According to DFT (PBEsol), H diffusion along the coincidence-site-lattice interface between Ir(111) and Ta-terminated WC-structured TaN(0001) (domain-matched at 16:13 surface unit cells, 13.9° twist, TaN carrying strains of 2.7% and 2.7%) (remark: the same calculation in r2SCAN missed its lab check; an idealized interface) has an E(substitutional H) − E(most stable H state there) of 1.51 eV and an excess energy of H on an interstitial site over the most favorable H configuration there of 0.00 eV.